compound & case & functional & remark & result \\
\hline
(111)-oriented silicon in which every top surface atom carries one H atom & etch step (*Si)GeHCl2 + H2O(g) → *SiH + GeHCl2(OH)(g) (H2O breaking the last Ge-Si back bond), in-plane cell area of 1.15 nm² & HSE06-D3(BJ)//r²SCAN+rVV10 & its k-points omit Γ, so the gap may be too wide & lowest unoccupied energy level of the slab relative to vacuum after the reaction step and removal of any gaseous product -3.46 eV \\
Ge(110), with one H on each top Ge atom & etch step (*Ge)(*GeH)2GeH + H2O(g) + H2O(g) → (*Ge)(*GeH)2Ge(OH) + H2(g) + H2O(g) (H2O replacing H, with a second H2O as the proton's relay), 1.36 nm² cell & HSE06-D3(BJ)//r²SCAN+rVV10 & its k-points omit Γ, so the gap may be too wide & lowest unoccupied energy level of the slab relative to vacuum after the reaction step and removal of any gaseous product -2.83 eV \\
α-cristobalite SiO$_{2}$(101) slab with 4.9 single Si–OH groups per square nanometer of surface & reaction O-SiHCl2* + H → O-SiCl2* + H2 (hydrogen abstraction by a radical; following O-H* + SiHCl3 → O-SiHCl2* + HCl; the grafted Si is bonded to one O of the surface), simulation cell of area 1.63 nm² & HSE06-D3(BJ)//r²SCAN+rVV10 & - & slab LUMO energy relative to vacuum after the reaction step (any gaseous product removed) -3.70 eV \\